Calculated properties

| formula | space group | system | method | result | observed |
|---|---|---|---|---|---|
| MgZnO2 | Pmc21 | on the lattice of CdZnO2 | r²SCAN+rVV10 | computed E_gap 2.03 eV | Mg0.5Zn0.5O (alloy): band gap = 4.5 eV (film) |
| LiOsO3 | R-3c | - | LAK | volume per atom 10.1 Å³/atom | - |
| Rh₂La₃ | R3̄, No. 148 | - | DFT-r2SCAN | enthalpy of formation -0.70 eV atom⁻¹ | - |
| Hf₂ScNaO₆ | I4̄2m, No. 121 | at 16 GPa | DFT-PBE | volume per atom 11.7 Å³/atom | - |